## Mo<sub>2</sub>Zr<sub>2</sub>C<sub>3</sub> (space group R-3m, #166)
DFT-PBEsol results
calculated band gap: 0.00 eV

## Zn<sub>3</sub>AsBrCl<sub>2</sub> (space group Pm, #6)
DFT-HSE06 results
calculated band gap: 2.07 eV

## VTa<sub>2</sub>CN<sub>2</sub> (space group Cm, #8), on the lattice of Ta2NbCN2
DFT-HSE06 results
calculated band gap: 0.00 eV

## SrGeV<sub>2</sub>O<sub>8</sub> (space group P-3, #147)
CAM-B3LYP+SOC results
calculated band gap: 8.00 eV

## AlSCl (space group P3m1, #156)
r2SCAN+D3(BJ) results
calculated band gap: 4.24 eV

## ZnLa<sub>2</sub>BaSe<sub>5</sub> (space group I4/mcm, #140)
DFT-HSE06 results
calculated band gap: 1.66 eV

## YRhIn2 (space group Cmcm), -0.8% biaxial strain in the (100) plane
DFT-HSE06 results
calculated band gap: 0.00 eV

## AuLa<sub>2</sub>Ge (space group Fm-3m, #225), on the lattice of La2ZnGe
AM05 results
calculated band gap: 0.00 eV

## TiAg<sub>2</sub>SeTe<sub>2</sub> (space group Cmc2<sub>1</sub>, #36)
DFT-r2SCAN results
calculated band gap: 0.36 eV

## Pd<sub>2</sub>HfMg (space group Fm-3m, #225)
rVV10 results
calculated band gap: 0.00 eV

## Ga<sub>4</sub>SrO<sub>7</sub> (space group C2/c, #15), -0.75% uniaxial strain along [010]
MGGAC results
calculated band gap: 3.55 eV

## HfPdCuIn (space group F-43m)
TPSS results
calculated band gap: 0.00 eV